Calculated properties

α-cristobalite SiO2(101) with a single-silanol density of 4.9 nm⁻², band of the O-H stretch of weakly hydrogen-bonded OH bonded to Si (the higher in wavenumber of 2 such; 2 modes per cell) at the reacting site before the step O-H* + InMe3 → O-InMe2* + CH4, cell covering 1.6 square nanometres; GGA-PBEsol; ⟨d⟩ of the stretching bonds: 0.979 Å